Calculated properties

We ran LDA on monoclinic Al₆SbPAs₄ [Cm, no. 8] (remark: doubtful: it includes the strain energy of another functional's geometry) and found that its E_mix (ref. Al₃PAs₂ and Al₃SbAs₂, both Imm2) is 8.668 meV per atom.